Computed values

C18H24Br4I2S8 (C2/m) was studied in r²SCAN+rVV10, where its average Bader charge of C equals -0.13 e, its average Bader charge of H equals 0.03 e, its average Bader charge of S equals 0.39 e, its average Bader charge of I equals 0.15 e and its average Bader charge of Br equals -0.44 e.
tetragonal Ga₃Lu₅O (I4/mcm) was studied in r²SCAN, where its average Bader charge of Lu equals 1.54 e, its average Bader charge of Ga equals -2.07 e and its average Bader charge of O equals -1.47 e.
Within r²SCAN+rVV10, orthorhombic YLa₃Sb₂ (Ibam) is found to have an average Bader charge of La of 1.06 e, an average Bader charge of Y of 0.60 e and an average Bader charge of Sb of -1.89 e.
monoclinic Ga₈Cu₂Pd (C2/m) was studied in r²SCAN, where its average Bader charge of Pd equals -0.79 e, its average Bader charge of Cu equals -0.36 e and its average Bader charge of Ga equals 0.19 e.
KHgUBr6 (P-31c) was studied in r²SCAN+U, where its average Bader charge of K equals 0.88 e, its average Bader charge of Hg equals 0.10 e, its average Bader charge of U equals 2.29 e and its average Bader charge of Br equals -0.54 e.
Within r²SCAN, trigonal Al₃Fe₄Ti₂ (P3̄m1) is found to have an average Bader charge of Ti of 1.29 e, an average Bader charge of Fe of -1.62 e and an average Bader charge of Al of 1.30 e.
Within r²SCAN+U, monoclinic UCrKO₆ (P2₁/c) is found to have an average Bader charge of K of 0.91 e, an average Bader charge of Cr of 2.12 e, an average Bader charge of U of 3.08 e and an average Bader charge of O of -1.02 e.
Pd7P (Aea2) was studied in r²SCAN, where its average Bader charge of Pd equals -0.04 e and its average Bader charge of P equals 0.26 e.
Within r²SCAN+rVV10, monoclinic C₁₂H₁₀Br₂N₂ (P2₁/c) is found to have an average Bader charge of C of 0.17 e, an average Bader charge of H of 0.09 e, an average Bader charge of N of -1.29 e and an average Bader charge of Br of -0.18 e.
Within r²SCAN, monoclinic In₃Au₂Sr₂ (C2/m) is found to have an average Bader charge of Sr of 1.36 e, an average Bader charge of Au of -1.26 e and an average Bader charge of In of -0.07 e.
tetragonal Rh₅Y₂B₂Sb (P4/mbm) was studied in r²SCAN, where its average Bader charge of Y equals 1.72 e, its average Bader charge of Rh equals -0.62 e, its average Bader charge of B equals -0.23 e and its average Bader charge of Sb equals 0.13 e.
rhombohedral Pt₁₂PdNi₆ (R3̄) was studied in r²SCAN, where its average Bader charge of Ni equals 0.47 e, its average Bader charge of Pd equals 0.14 e and its average Bader charge of Pt equals -0.25 e.
Within r²SCAN+rVV10, rhombohedral ZnSrAsCl (R3̄m) is found to have an average Bader charge of Sr of 1.52 e, an average Bader charge of Zn of 0.56 e, an average Bader charge of As of -1.27 e and an average Bader charge of Cl of -0.82 e.
Within r²SCAN+rVV10, triclinic C₂₀H₁₂N₄NiS₈ (P1̄) is found to have an average Bader charge of Ni of 0.60 e, an average Bader charge of C of 0.11 e, an average Bader charge of N of -1.22 e, an average Bader charge of H of 0.05 e and an average Bader charge of S of 0.17 e.
orthorhombic Mn₂OF₃ (Cmcm) was studied in r²SCAN+U, where its average Bader charge of Mn equals 1.79 e, its average Bader charge of O equals -1.17 e and its average Bader charge of F equals -0.80 e.
Within r²SCAN, trigonal PtMgTeO₆ (P3̄1c) is found to have an average Bader charge of Mg of 1.79 e, an average Bader charge of Pt of 1.65 e, an average Bader charge of Te of 3.37 e and an average Bader charge of O of -1.14 e.
Within r²SCAN, rhombohedral Sn₄PtPd₂ (R3̄m) is found to have an average Bader charge of Pd of -0.69 e, an average Bader charge of Pt of -1.01 e and an average Bader charge of Sn of 0.60 e.
monoclinic GaCdCuS₃ (Cm) was studied in r²SCAN, where its average Bader charge of Cu equals 0.53 e, its average Bader charge of Cd equals 0.92 e, its average Bader charge of Ga equals 1.29 e and its average Bader charge of S equals -0.92 e.
Within r²SCAN+rVV10, LiCl2F8 (C2/c) is found to have an average Bader charge of Li of 0.93 e, an average Bader charge of Cl of 1.43 e and an average Bader charge of F of -0.47 e.
Within r²SCAN, monoclinic Rb₄Mo₅O₁₅(SeO₃)₂·2H₂O (C2) is found to have an average Bader charge of Rb of 0.91 e, an average Bader charge of Mo of 2.78 e, an average Bader charge of H of 0.61 e, an average Bader charge of Se of 2.10 e and an average Bader charge of O of -1.05 e.
KIn2GaBr4 (P2/m) was studied in r²SCAN+rVV10, where its average Bader charge of K equals 0.83 e, its average Bader charge of In equals 0.72 e, its average Bader charge of Ga equals 0.66 e and its average Bader charge of Br equals -0.73 e.
Within r²SCAN, trigonal Ti₂N (P3̄m1) is found to have an average Bader charge of Ti of 0.94 e and an average Bader charge of N of -1.87 e.
Within r²SCAN+rVV10, triclinic C₁₅H₁₁Cl₂N₃O₂S (P1̄) is found to have an average Bader charge of C of 0.25 e, an average Bader charge of H of 0.21 e, an average Bader charge of O of -1.21 e, an average Bader charge of N of -1.02 e, an average Bader charge of S of -0.03 e and an average Bader charge of Cl of -0.25 e.
Within r²SCAN, rhombohedral CrIn₃S₆ (R3) is found to have an average Bader charge of In of 1.45 e, an average Bader charge of Cr of 1.44 e and an average Bader charge of S of -0.96 e.